Simulation summary

PdCo3B2 in Fmm2; GGA-PBEsol; E_form: -0.15 eV atom⁻¹
tetragonal RhZr2 in I4/mmm; optB86b-vdW; N(E) within ~0.2 eV of EF: 0.804 states/eV per atom; average electron speed at the Fermi level: 3.414 10⁵ m/s